DFT results

According to r²SCAN+rVV10, Cs single atom + V_Te(top) in free-standing 1H-MoTe₂ monolayer (at the first-order saddle point of the penetration path) has a Δz from the sheet mid-plane (positive upward) of -4.84 Å, an atoms-in-molecules (AIM) charge on Cs of 0.85 e, an atomic moment of cesium by Hirshfeld analysis of 0.05 μ_B, a total spin magnetic moment of 1 μ_B, a shortest Cs–Te interatomic distance of 3.56 Å and a deformation energy, E_def, of the 2D sheet of 5.03 eV.